Simulation summary

Calculations on Ag$_3$P$_{11}$ (space group Cm) with hybrid DFT (HSE06) yield a calculated E$_{gap}$ of 1.5 eV.